{"compound": "Sr2Nb2O7", "space_group": "Fd-3m", "method": "r2SCAN meta-GGA", "strain at the best match to 4H-SiC(0001) that keeps its symmetry [%]": 18.3, "smallest cell that fits 4H-SiC(0001) within 2% [Å²]": 230, "strain at the best simple match to 4H-SiC(0001) that keeps its symmetry [%]": 18.3, "strain at the best simple match to 4H-SiC(0001) [%]": 18.3}
{"compound": "palmierite-type Ba3Nb2O8", "method": "r2SCAN meta-GGA", "strain at the best match to 4H-SiC(0001) that keeps its symmetry [%]": 1.6, "smallest cell that fits 4H-SiC(0001) within 2% [Å²]": 33, "strain at the best simple match to 4H-SiC(0001) that keeps its symmetry [%]": 1.6, "strain at the best simple match to 4H-SiC(0001) [%]": 1.6}
{"compound": "Ca2Pb3O8", "space_group": "R-3m", "method": "r2SCAN meta-GGA", "strain at the best match to 4H-SiC(0001) that keeps its symmetry [%]": 5.9, "smallest cell that fits 4H-SiC(0001) within 2% [Å²]": 246, "strain at the best simple match to 4H-SiC(0001) that keeps its symmetry [%]": 5.9, "strain at the best simple match to 4H-SiC(0001) [%]": 5.9}